hexagonal LiC₂ in P6/mmm
functional: DFT (PBE)
volume per atom: 7 Å³/atom